With DFT (r2SCAN), we obtain for triclinic Zn$_{3}$HgW$_{2}$O$_{8}$ (space group P1) (+2.4% uniaxial strain parallel to [001]) a longest Hg bond length in the first coordination shell of 2.430 Å and an average lateral strain of -0.568 %.

With hybrid DFT (HSE06), we obtain for orthorhombic Cd$_{2}$HgZnSe$_{3}$S (space group Pmm2) (+2.4% (001) biaxial strain) a longest Hg bond length in the first coordination shell of 2.684 Å and a strain along the (001) plane normal of -3.262 %.

Calculations on orthorhombic Ag$_{2}$HgSnS$_{2}$Se$_{2}$ (space group Fmm2) (+2.4% (001) biaxial strain) with DFT (r2SCAN) yield a longest Hg bond length in the first coordination shell of 2.690 Å and a strain along the (001) plane normal of -3.577 %.

Calculations on triclinic HgGaAlS$_{3}$Se (space group P1) with DFT (r2SCAN) yield a longest Hg bond length in the first coordination shell of 2.638 Å.

With r2SCAN+D3(BJ), we obtain for HgSbP (space group Cm) (+1.6% uniaxial strain along [010]) a longest Hg bond length in the first coordination shell of 3.753 Å and an average lateral strain of -0.987 %.

Calculations on monoclinic ZnHgO$_{2}$ (space group C2/c) (-3% (001) biaxial strain) with DFT (r2SCAN) yield a longest Hg bond length in the first coordination shell of 2.008 Å.

Calculations on Zn2CdHgS3Se (space group Amm2) with hybrid DFT (HSE06) yield a longest Hg bond length in the first coordination shell of 2.571 Å.

Calculations on montroydite (mercury monoxide) (-1% (001) biaxial strain) with HSE06+D3 yield a longest Hg bond length in the first coordination shell of 2.032 Å and a strain along the (001) plane normal of 0.929 %.

Calculations on orthorhombic MgHgBeS$_{3}$ (space group Imm2) (-4.5% (001) biaxial strain) with hybrid DFT (HSE06) yield a longest Hg bond length in the first coordination shell of 2.523 Å and a strain along the (001) plane normal of 4.763 %.

Calculations on monoclinic Cu$_{4}$Hg$_{2}$SiGeS$_{8}$ (space group Pm) (-0.5% uniaxial strain parallel to [100]) with hybrid DFT (HSE06) yield a longest Hg bond length in the first coordination shell of 2.589 Å and an average lateral strain of 0.124 %.

With HSE06+D3, we obtain for monoclinic C$_{2}$HgN$_{2}$S$_{2}$ (space group C2/m) (under 0.5 GPa) a longest Hg bond length in the first coordination shell of 2.740 Å and a relative volume variation of -4.226 %.